Computed values

orthorhombic SrSc2S4 in #62; DFT-HSE06; computed lowest direct bandgap: 2.29 eV; computed E_gap with SO coupling: 2.28 eV
monoclinic PbGa2O5 in #15, wavelength: 355, thickness: 2000, diameter: 80, bias: 5, gap: HSE06, bands: semilocal; HSE06, with r2SCAN's spin-orbit correction; computed photodiode E_g: 2.41 eV
orthorhombic WMn3B4 in #36; DFT-r2SCAN; bulk modulus K: 237 GPa
tetragonal AgCuB2Se4 in #82, temperature: 900, bands: hse06, carriers: holes, doping: 19; strained cells' stresses (r2SCAN); longitudinal modulus used as AMSET input: 134 GPa
ScSbTe3 in Fddd; r2SCAN+rVV10; total magnetic moment per atom: 0.00 μB/atom
CdSiSe2S in C2221, bands: hse06, direction: fastest, kelvin: 300, field: 100, length: 50, height: 0.22; ensemble Monte Carlo (on r2SCAN's valleys corrected by HSE06, with an input set by hand) (remark: with an input chosen by hand); electron v_d,max: 0.89 10⁷ cm/s; field strength at which the electron drift velocity rises to 90% of its maximum: 37 kV/cm; electron peak-velocity field: 52 kV/cm; electron velocity roll-off from the peak field E_p to 2E_p: 32 %; electron drift velocity under an applied field of 100 kV/cm: 0.63 10⁷ cm/s; electron ⟨E⟩ at 100 kV/cm: 0.202 eV
triclinic Ca2Bi2O5 in #2; DFT-r2SCAN; elastic shear modulus: 27 GPa; elastic modulus (E): 69 GPa
Li2NiSi in P42/mmc, (001) surface, no spin; DFT-r2SCAN; surface energy σ: 1.00 J/m^2
rhombohedral Sr4Ga8Ge15 in #146; r2SCAN+rVV10; enthalpy of formation: -0.33 eV atom⁻¹
orthorhombic PdPt2P6 in #61; r2SCAN+rVV10; mass density: 8.09 g/cm³; E_compound − E_competing phases: 16 meV atom⁻¹; cohesive energy of the solid: 4.90 eV atom⁻¹
tetragonal Mg4RhPd in #123; phonons alone in r2SCAN, at 300 K; electron λ_mfp (300 K, r2SCAN, any SOC correction applied): 20.2 nm; r2SCAN electron-phonon resistivity at 300 K, SOC-corrected where applicable: 6.99 uOhm cm
trigonal Hf2CCl2 in #164; r2SCAN, for the best-conducting or the mean polarisation; ħω_p of the lowest plasmon (most conductive polarisation or polarisation average): 2.74 eV
ZrCuSiAs-type LaZnAsO, temperature: 300; Boltzmann equation in r2SCAN; orientation-averaged phonon thermal conductivity at 300 K from r²SCAN Boltzmann transport calculations: 5.93 W/m·K; minimum over directions of the r2SCAN lattice thermal conductivity (LTC) at 300 K: 3.07 W/m·K; lattice thermal conductivity anisotropy κ_max/κ_min at 300 K (r2SCAN): 2.4; mean fractional phonon linewidth ⟨Γ/ω⟩ at T = 300 K from r²SCAN: 2.0 %; off-diagonal share of the lattice thermal conductivity at 300 K from r2SCAN Boltzmann transport: 2.39 %
rhombohedral TlBiS2 in #166, wavelength: 248; DFT-HSE06; HSE06 refractive index at 248 nm: 1.59; double refraction at 248 nm calculated from HSE06 hybrid-functional bands: 0.032
orthorhombic MgAlSiAs3 in #20; evGW0 from r2SCAN; minimum vertical QP gap in eigenvalue-only self-consistent GW with fixed W (evGW0): 2.48 eV
tetragonal Hf4O5N2 in #108; DFT-r2SCAN; mass density: 10.64 g/cm³; E_compound − E_competing phases: 24 meV atom⁻¹; cohesive energy of the solid: 7.66 eV atom⁻¹
orthorhombic KVWO6 in #19; DFT-r2SCAN; volume: 14.8 Å³/atom
rhombohedral VB3 in #166; isotropic Eliashberg theory in PBEsol; T_c (isotropic Migdal–Eliashberg): 0.1 K
hexagonal RaMnO3 in #194; DFT-HSE06; volume: 14.4 Å³/atom
hexagonal VMo3N4 in #186; DFT-r2SCAN; bulk modulus K: 305 GPa
CaLa4Ti4O15 in P-3c1; DFT-PBEsol; enthalpy of formation: -3.39 eV atom⁻¹
(B3P4H16)(BF4) in P1, (10-1) surface; r2SCAN+rVV10; surface energy σ: 0.23 J/m^2
rhombohedral NiGa12O19 in #148, temperature: 300; Boltzmann equation in PBEsol (remark: without scattering by spins); isotropic average of κ_ph at T = 300 K from the Peierls-Boltzmann equation at the PBEsol level: 6.76 W/m·K; smallest principal value of the PBEsol BTE lattice thermal conductivity tensor at 300 K: 6.43 W/m·K; ratio of highest to lowest directional lattice thermal conductivity at 300 K from the Boltzmann transport equation with PBEsol: 1.16
NaBaAsTe3 in P-3; r2SCAN+D3; enthalpy of formation: -0.94 eV atom⁻¹
triclinic MgAl14O18(NO3)2(OH)6 in #2; r2SCAN+rVV10; enthalpy of formation: -2.56 eV atom⁻¹
hexagonal Au3Cr7O12 in #193; DFT-HSE06; computed E_gap with SO coupling: 2.30 eV; mass density: 7.80 g/cm³; E_compound − E_competing phases: 55 meV atom⁻¹
orthorhombic CoZn in #51; DFT-r2SCAN; total magnetic moment per atom: 0.00 μB/atom
Li2MgGa in P4/nmm, (100) surface; DFT-r2SCAN; work function: 3.86 eV
orthorhombic Na4Ag3Al10Si4 (010) surface in #65; DFT-r2SCAN; surface energy σ: 0.27 J/m^2
rhombohedral Fe3GaGeTe3 in #160; DFT-r2SCAN (remark: the magnetic order is undecided); total magnetic moment per atom: 0.88 μB/atom
monoclinic Be2TeO5 in #15; DFT-r2SCAN; elastic shear modulus: 89 GPa; elastic modulus (E): 215 GPa
monoclinic CsIn5Te8 in #3, temperature: 600, bands: hse06, carriers: holes, doping: 19; perturbation theory (r2SCAN); ε_∞ used in AMSET: 6.7